Q: What does r2SCAN meta-GGA give for Na2AgSb in Cmcm?
A: The theoretical band-gap energy is 0.9 eV.

Q: What does r2SCAN meta-GGA give for Sc3SnN in Pm-3m?
A: The theoretical band-gap energy is 0.0 eV.

Task: estimate the HSE06 hybrid DFT result for LiBe2O2F in Cmc21.
Answer: theoretical band-gap energy 8.5 eV

Q: What does HSE06 hybrid DFT give for tetragonal Pt2SeBr2 in I-4m2?
A: The theoretical band-gap energy is 1.9 eV.